Compound; Space group; System; Method; Result
hexagonal Ni6As2P; P-6, no. 174; -; PBEsol; density of states N(E) averaged over approximately EF ± 0.2 eV 0.651 states/eV per atom
orthorhombic ordered Hf0.25Ti0.75Si2; C222, no. 21; biaxially strained by +1% in the (001) plane; WC; density of states N(E) averaged over approximately EF ± 0.4 eV 0.344 states/eV per atom
tetragonal Ca2NiVO6; P4/mmm, no. 123; -; PBE; "ρ 4.395 g/cm^3; average nearest-neighbor distance 2.005 angstrom; a-axis length 3.818 angstrom; lattice constant c 7.408 angstrom; mean Ni-site bond distance (CN = 6) 1.898 angstrom"
orthorhombic SrPbPBr; Pmm2, no. 25; at the lattice parameters of BaPbPBr; r²SCAN; "average nearest-neighbor distance 2.839 angstrom; mean Sr-site bond distance (CN = 4) 2.994 angstrom"
trigonal TaSi5C6; P3m1, no. 156; biaxially strained by -2.4% in the (11-20) plane; LDA; density of states N(E) averaged over approximately EF ± 0.4 eV 0.181 states/eV per atom
trigonal ordered Sc0.5In0.5N; P3m1, no. 156; -; PET-MAD-S 1.6 (machine-learned potential); "G_VRH 47.42 GPa; modulus of elasticity (Hill average) 127.1 GPa; C11 220.8 GPa; C12 115.8 GPa; C13 105.9 GPa; C33 139.6 GPa"
orthorhombic ordered Cu3Sn0.5Ge0.5; Pmm2, no. 25; +1% axial strain in the [001] direction; PBE; "a-axis length 4.273 angstrom; length of lattice vector b 5.509 angstrom; lattice constant c 4.716 angstrom; ρ 8.565 g/cm^3; average nearest-neighbor distance 2.629 angstrom; shortest bond length from Cu to its first coordination sphere 2.606 angstrom"
rhombohedral PbZnSeTe; R3m, no. 160; -; PBE; volume per atom 29.6 Å³ per atom